DFT results

Sc₂Ga₄O₉ (C2/m) by PBEsol-1/2 → band gap in PBEsol-1/2 5.00 eV
CaY₂S₂F₄ (I4/mmm) by PBEsol-1/2 → band gap in PBEsol-1/2 3.26 eV